HSE06 hybrid DFT predicts that Hf on Al's site next to interstitial H in alpha-Al2O3 [R-3c] (charge -1, spin 1/2, about C1 symmetry, nucleus: Al with 6 O at 1.83 to 1.98 Å, 3.66 Å from the atom with the most spin) (remark: the isotropic part lacks core polarization) has an isotropic ²⁷Al hyperfine coupling a of 20.6 MHz and an axial ²⁷Al hyperfine coupling b (A∥ = a + 2b) of 0.84 MHz.

HSE06 hybrid DFT gives Zn incorporated on the Al sublattice neighboring Ca incorporated on the Al sublattice (Zn_Al–Ca_Al) in wurtzite AlN (charge 0, spin 1, about C1 symmetry, nucleus: Al with 4 N at 1.86 to 1.90 Å, 1.9 Å from the atom with the most spin, the higher in isotropic coupling's size of 2 such) (remark: the isotropic part lacks core polarization) an isotropic ²⁷Al hyperfine coupling a of -13.8 MHz and an axial ²⁷Al hyperfine coupling b (A∥ = a + 2b) of 0.38 MHz.